Within rSCAN, CsRbTe in P4/nmm, #129 is found to have a heat of formation of -1.17 eV atom⁻¹.

GaAl2PAs2 in Immm, #71 was studied in r²SCAN+SOC, where its average DOS within approximately ±0.2 eV of the Fermi level equals 0.378 states/eV per atom.

4H-SnS2 (+1.12% shear deformation between [1-100] and [0001]) was studied in HSE06+D3(BJ), where its theoretical min. direct gap equals 2.410 eV. When unstrained SnS2 (CdI2 type (C6), P-3m1) is measured, the smallest direct gap is 2.88 eV (direct transition, optical absorption).

Zn2Ge2P3Sb in C2, #5 was studied in PET-OMat-S+D3(BJ) (machine-learned potential), where its bulk modulus B equals 71 GPa.

Au3In2Sn in R32, #155 was studied in r²SCAN+SOC, where its theoretical bandgap equals 0.00 eV.

Within DFT-PBEsol, TaMo8 in I4/mmm, #139 (pressure: 3 GPa) is found to have an average DOS within approximately ±0.2 eV of the Fermi level of 0.517 states/eV per atom.

Ba2NiPdO6 in P-3m1, #164 was studied in DFT-PBEsol, where its highest Γ-point phonon frequency of the simulation cell equals 616.7 cm⁻¹.

Cd3MgSeTe3 in Pmm2, #25 was studied in optB88-vdW, where its theoretical bandgap equals 0.81 eV.